When gaseous AlFCl2⁻ (doublet, anion of: dichlorofluoroaluminium) is calculated with ωB97X-D3(BJ), the zero-point vibrational energy is 0.131 eV.
When the gas-phase ligand exchange Ru(C2H5)Cp(CO)2 + SiH2Cl2 → RuCpCl(CO)2 + SiH2ClCH2CH3 is calculated with ωB97X-D3(BJ), the length of the first reactant's ruthenium–carbon bond undergoing reaction is 2.13 Å, the Mayer bond order of the reacting Ru-C bond in the first reactant is 0.91, the q_Hirshfeld(Ru) in the first reactant is 0.33 e, the length of the reacting Si–Cl bond in the second reactant is 2.04 Å, the Si-Cl Mayer BO (reacting bond, reactant 2) is 1.18 and the Hirshfeld charge on Si in the second reactant is 0.35 e.
When the reaction Al(N(CH3)2)F* → AlF* + N(CH3)2* on Al-terminated γ-TiAl(110) is calculated with optB88-vdW//rev-vdW-DF2 (remark: the same calculation in rev-vdW-DF2 missed its lab check), the activation energy (E_a) relative to the adsorbed reactant state is 0.89 eV.
When the dissociation of adsorbed AlH(CH2CHCH2) into adsorbed Al(CH2CHCH2) and H on the Al/Ni-terminated NiAl(110) surface is calculated with RPBE//rev-vdW-DF2, the activation energy (E_a) relative to the adsorbed reactant state is 0.09 eV.
When N2H4 adsorbed on Rh(111) already carrying 2.0 CH2CHCH2 adsorbates per square nanometre (1.01 nm² cell) is calculated with RPBE//rev-vdW-DF2 (remark: the same calculation in rev-vdW-DF2 missed its lab check on clean surfaces), the adsorption energy (negative values indicate binding) is -0.40 eV and the change in adsorption energy relative to the clean surface (positive = weaker binding) is 0.19 eV.
We ran PBE0-D3(BJ) on the gas-phase reaction Zr(NEt2)4 → ZrH(NEt2)3 + EtN=CHMe (remark: not checked against measurements; the saddle lies below the separated products) and found that its one-step enthalpic barrier at 298 K is 165.3 kJ mol⁻¹ and its entropy of activation at 298 K and 1 bar (one step) is -17 J/(mol K).
We ran hybrid DFT (HSE06) on YNi4B (P6/mmm) (r2SCAN structure) and found that its ballistic conductance per unit area across the (0001) plane is 0.600 ×10¹⁵ S/m², its ballistic conductance per unit area across the (10-10) plane is 0.292 ×10¹⁵ S/m², its ballistic conductance per unit area across the (11-20) plane is 0.297 ×10¹⁵ S/m² and its ballistic conductance per unit area across the (10-11) plane is 0.438 ×10¹⁵ S/m².
We ran transition-state theory on r2SCAN+rVV10 on the reaction Si-F + NH3 → Si-NH2 + HF of one molecule with one Si-F bond in Si36F8O68 model of FSG (SiOF) containing 7 atom % F (at one 1.58 Å bond picked as typical, with the attacked Si bonded to F at 1.58, O at 1.60, O at 1.61 and O at 1.61 Å, and the leaving F to 1 Si) (remark: not checked against measurements; the glass is a bond-switching model; may be several orders of magnitude too high; no tunnelling or back reaction) and found that its log₁₀ k (k in s⁻¹, from the reactant complex, 25 °C) is -8.1 and its log10 per-bond rate (s⁻¹, equilibrated with 1 bar of gas, 25 °C) is -9.2.
We ran r2SCAN+rVV10 on hexafluorobutadiene adsorbed on β-Si3N4(0001) with 6.0 NH2 and 6.0 NH per nm² (coverage 0.67 per nm², intact) and found that its minimum nonbonded F(ads)···H(surf) distance is 2.31 Å.
We ran ωB97X-D3(BJ) on gaseous In(O)H (name: hydridooxoindium) and found that its distance between the indium and oxygen atoms is 1.814 Å, its distance between the indium and hydrogen atoms is 1.656 Å and its angle subtended at In by H and O is 180 °.
When single Co atom on free-standing monolayer 1H-MoTe2 with one Te of the top layer substituted by O (where it lands from above) is calculated with r2SCAN+rVV10 (remark: this method missed its lab check), the Δz from the sheet mid-plane (positive upward) is 0.60 Å.
We ran DFT (r2SCAN) on Co substitutional for Al at the θ-CuAl2 (211) twin boundary (one solute atom per 0.74 nm²) (remark: not checked against measurements) and found that its Rice-Wang change in work of separation per solute atom, solute left in its as-cleaved position (negative if embrittling) is 2.31 eV, its change in the Griffith work of interfacial separation due to the solute (solute left at the site where cleavage finds it) is 0.50 J/m^2 and its E_seg^FS (substitutional in bulk CuAl2 → as-cleaved surface site, negative = bound) is 1.55 eV.
When 1,2-ethanedithiol adsorbed on clean (0001) surface of ruthenium (1.01 nm² cell, gas at 10 Pa) is calculated with transition-state theory on r2SCAN+rVV10, the log10 θ_eq of the intact molecule at 250 °C, neglecting reactions is 0.0.
We ran ωB97M-V//ωB97X-D3(BJ) on the gas-phase dissociation TiPhCl3⁻ → TiCl3 + Ph⁻ (remark: not checked against measurements) and found that its energy change on dissociation at 0 K is 4.03 eV.
We ran ωB97M-V/C-PCM//B3LYP-D4 on Si–O bond scission in aqueous Si(OH)3-OSiH3, a molecular model of SiO2, by H2O with the aid of H2SO4 (3 further explicit waters, etchant at 1 mol/L, its parts already together, associative path) (remark: this method missed its lab check; in ωB97M-V/SMD it lies below a neighboring minimum, so is no barrier from that side) and found that its G(TS2) − G(separated reactants) for H transfer at 25 °C is 67.8 kJ mol⁻¹ and its G_rel of the 3rd TS (Si-O bond-breaking step, T = 25 °C, zero at isolated reactants) is 69.5 kJ mol⁻¹.
When Lu3NiGa5 (P-62m) (r2SCAN structure) is calculated with LAK + Boltzmann transport with a constant mean free path (remark: not checked against measurements), the relative resistivity change in a transverse magnetic field (orbital effect, averaged over three axes, B times mean free path of 100 T nm) is 2.5 %, the relative resistivity change in a transverse magnetic field (orbital effect, averaged over three axes, B times mean free path of 1000 T nm) is 69 %, the longitudinal orbital magnetoresistance Δρ/ρ at Bℓ = 100 T nm, averaged over three axes is 0.99 % and the longitudinal orbital magnetoresistance Δρ/ρ at Bℓ = 1000 T nm, averaged over three axes is 18 %.
We ran LDA on r2SCAN geometries on the (111) lamella of four hexagonal-stacked layers in Pt (Fm-3m) (both faces together) (remark: not checked against measurements) and found that its planar fault energy is 713 mJ/m².
When the Ruddlesden-Popper phase Ca2HfO4 (stress-free) is calculated with DFT (LDA) (remark: not checked against measurements), the energy relative to 1 perovskite CaHfO3 + 1 rock-salt CaO is 291.9 meV per formula unit.
When the gas-phase dissociative electron attachment e⁻ + Zn(OEt)2 → Zn(OEt)⁻ + OEt is calculated with PBE0-D3(BJ)//ωB97X-D3(BJ) (remark: not checked against measurements; a structure keeps a stray imaginary mode), the reaction threshold energy from thermochemistry at 0 K is 1.71 eV.
When aqueous Zr-O scission with OH⁻ as the etching species (Zr(OH)3-OZr(OH)3 cluster for ZrO2) (3 further explicit waters, etchant at 1 mol/L, hydrolysis) is calculated with PBE0-D3(BJ)/SMD//B3LYP-D4 (remark: this method missed its lab check; the metal has fewer neighbors than in many solids, so may react far more easily than its film; the metal may hold too few waters; ωB97M-V's barriers on metals are below measured ones; forms with a further bridge, which can be much lower, were left out), the activation free energy at 25 °C (largest rise from the reactants or any earlier minimum) is 40.2 kJ mol⁻¹ and the log10 k (Eyring, per bond, k in s⁻¹, 25 °C, 1 M etchant) is 5.8.
We ran a collision-limit estimate on CCSD(T)//PBE0-D3(BJ) on the gas-phase reaction BCl2(Me-amd) → BCl(Me-amd) + Cl (Me-amd: N,N'-dimethylacetamidinato) (remark: not checked against measurements) and found that its log10 of an upper bound on the high-pressure rate constant in s⁻¹ at 200 °C is -30.2, its log10 of an upper bound on the high-pressure rate constant in s⁻¹ at 300 °C is -21.9 and its log10 of an upper bound on the high-pressure rate constant in s⁻¹ at 400 °C is -16.0.
When MoO2Cl2 adsorbed on a full inhibitor layer of acetylacetone (enol) (bound by Hacac → C5H7O2* + ½ H2; 2.7 per nm²) on clean (111) surface of copper (1.48 nm² cell, gas at 10 Pa) is calculated with transition-state theory on rev-vdW-DF2//r2SCAN+rVV10 (remark: not checked against measurements; the adsorbed precursor is ionized, so this holds only at about one per cell; with estimated vibrations), the log10 θ_eq of the intact molecule at 400 °C, neglecting reactions is -9.2.
We ran DFT (r2SCAN) on an In atom (neighbours O at 2.08, 2.10, 2.11, 2.12 and 2.27 Å; nearest metal Zn at 3.00 Å) in low-density a-InGaZnO4 model with ρ = 4.75 g·cm⁻³ (defect-free, quenched sample 8) (remark: not checked against measurements; a learned potential made the glass) and found that its In 1s BE shift (initial state only) vs. mean In BE of the defect-free film is -0.13 eV.
When flake-C10 adsorbed on Mo(110) (flake-C10: two fused rings of six bare carbon atoms) is calculated with rev-vdW-DF2, the net atoms-in-molecules (AIM) charge of the adsorbate is -4.06 e, the work function change upon adsorption at one adsorbate per 1.75 nm² is 0.03 eV and the largest harmonic frequency of the adsorbed species is 1168 1/cm.